DFT results

Q: What does r2SCAN-D4//ωB97X-D3(BJ) give for gaseous IrOCl3 (name: trichlorooxoiridium) (remark: not checked against measurements; a ground state's spin is unsure)?
A: The electron affinity (adiabatic) is 3.55 eV.

Task: estimate the PBE0-D3(BJ) on r2SCAN+rVV10 geometries result for the reaction Si-Si + H2 → Si-H + H-Si of one molecule with one Si-Si bond in a-Si:H with 10 at.% H (H₁₂Si₁₀₈ model) (at one 2.37 Å bond picked for a low transition state, with the attacked Si bonded to 4 Si, and the leaving Si to 4 Si at angles of 84°, 121° and 131° to the bond) (remark: the same calculation in r2SCAN+rVV10 missed its lab check on reaction energies; a learned potential made the glass; some cells of the glass have a lower form).
Answer: reaction energy ΔE referenced to the isolated molecule and the bare glass, negative if favorable 0.02 eV

Q: What does HSE06 on r2SCAN+rVV10 geometries give for a Pca2_1 HfO₂ (100) slab in vacuum (8 cation layers) (polar axis c, with 2 H2O taken up on each face per 25 Å² cell) (remark: not checked against measurements; sensitive to the arrangement of H; the k-mesh can miss a band edge)?
A: The ionisation potential averaged over the two faces is 7.04 eV, the average electron affinity (EA) of the top and bottom surfaces is 0.83 eV and the computed bandgap (counting any surface states) is 6.21 eV.

Q: What does rev-vdW-DF2 give for Ru(10-15) with adsorbed CH₃NC(CH₃)NCH₂ (remark: this method missed its lab check on binding energies)?
A: The Gibbs free energy change on adsorption (harmonic) at 200 °C and 10 Pa is -2.29 eV, the Gibbs free energy change on adsorption (harmonic) at 300 °C and 10 Pa is -1.99 eV and the Gibbs free energy change on adsorption (harmonic) at 400 °C and 10 Pa is -1.70 eV.

Q: What does LAK on r2SCAN geometries give for an O atom (bonded to 2 In and 1 Ga; 1.81 Å from the defect) at interstitial H (charge -1; as a hydroxyl; nearest metals Ga at 2.4 Å, Ga at 2.5 Å, Zn at 2.5 Å, Zn at 3.2 Å and In at 3.4 Å) in InGaZnO₄ (amorphous, low density, 4.75 g/cm³) (remark: such values missed their lab check; a learned potential made the glass; metals trap two of the electrons, and in HSE06 such forms are almost never as stable as charge +1; includes a lasting rearrangement of the glass; the sign means little, as η is near 1)?
A: The ¹⁷O quadrupolar coupling constant C_Q is -2.41 MHz.

Task: estimate the r2SCAN+rVV10 result for an W atom adsorbed on divacancy-defective free-standing graphene (remark: not checked against measurements; assumes that the spin changes freely; leaving the opening costs more).
Answer: out-of-plane migration barrier through the layer from the landing site 1.50 eV

Task: estimate the DFT-r2SCAN result for the negative Frank partial dislocation in BP (space group F-43m, cubic) (Burgers vector 1/3⟨111⟩, line along ⟨110⟩, fault plane (111), lowest core structure found, dipole array with cores 13 Å apart) (remark: not checked against measurements).
Answer: minimum bond angle at the B core 89 °, maximum bond angle at the B core 144 °, lower bound of the signed atomic volume change (Voronoi, vs. bulk) at the boron core -9.3 % and maximum Voronoi volumetric strain of an atom at the B core, relative to bulk 21.6 %

Q: What does PBE0-D3(BJ)//ωB97X-D3(BJ) give for the gas-phase dissociative ionization e⁻ + Mg(OH)(OMe) → Mg(OH)⁺ + OCH3 + 2 e⁻ (remark: not checked against measurements)?
A: The 0 K thermochemical threshold energy is 11.30 eV.

Q: What does scalar-relativistic ωB97M-V give for a two-atom system of uncharged Fe and As in free space (lowest electronic state found, relative to the separate atoms) (remark: not checked against measurements)?
A: The interaction potential at an internuclear distance of 0.6 Å is 755.1 eV, the interaction potential at an internuclear distance of 0.7 Å is 450.2 eV, the interaction potential at an internuclear distance of 0.8 Å is 272.5 eV, the interaction potential at an internuclear distance of 0.9 Å is 165.4 eV, the interaction potential at an internuclear distance of 1 Å is 101.2 eV and the interaction potential at an internuclear distance of 1.1 Å is 62.58 eV.

Task: estimate the HSE06-D3(BJ)//r2SCAN+rVV10 result for the reaction Hf* + F* + HCOOH(g) → Hf(HCOO)* + HF(g) at a top Hf atom (originally bonded to 6 F) on HfF₄(100) (1.52 nm² cell) (remark: not checked against measurements).
Answer: energy of reaction for ligand uptake -0.47 eV

Q: What does DFT (LDA) give for wurtzite-structure AlN with 33.3% of its cation sites occupied by Y ((0001) film at -1% biaxial strain, one quasi-random Al32Y16N48 cell, single domain) (remark: not checked against measurements)?
A: The elastic modulus C11 is 258 GPa, the elastic modulus C12 is 142 GPa, the elastic modulus C13 is 132 GPa, the elastic modulus C33 is 230 GPa and the elastic modulus C44 is 67 GPa.

Q: What does DFT-HSE06 give for interstitial Au in rutile SnO2 (space group P42/mnm) (remark: a lower state may be missing; a further charge may be stable; a charge may not be stable; the carriers may be the host's own; this method missed its lab check)?
A: The q_max (stable charge states) is 4 e.

Task: estimate the RPBE//r2SCAN+rVV10 result for the reaction Al* + 3 F* + 2 HNMe2(g) → Al vacancy + AlF(NMe2)2(g) + 2 HF(g) at a top Al atom (originally bonded to 3 O and 3 F) on fluorinated α-Al₂O₃(0001) with 15.3×10¹⁴ F/cm² (1.37 nm² cell) (remark: r2SCAN+rVV10 missed its lab check on which materials etch).
Answer: overall reaction energy per atom removed 4.55 eV

Q: What does PBE0-D3(BJ)//ωB97X-D3(BJ) give for Sn(GeH₃)Cl₃(g) dissociating to SnCl₃(g) and GeH₃(g) (remark: not checked against measurements)?
A: The D_0 is 2.61 eV.

Task: estimate the transition-state theory on r2SCAN-D4//PBE0-D3(BJ) result for the gas-phase reaction Ge(NEtMe)2 → GeH(NEtMe) + MeN=CHMe (remark: not checked against measurements).
Answer: log10 of the first-order rate coefficient at the high-pressure limit, in s⁻¹, at 200 °C -1.2, log10 of the first-order rate coefficient at the high-pressure limit, in s⁻¹, at 300 °C 1.5 and log10 of the first-order rate coefficient at the high-pressure limit, in s⁻¹, at 400 °C 3.3

Q: What does DFT-r2SCAN give for the Σ73 (1 1 12)[1-10] symmetric tilt grain boundary in bcc W (remark: not checked against measurements; may depend on the cell's size)?
A: The work of separation relative to the crystal's relaxed free surfaces is 6.33 J/m².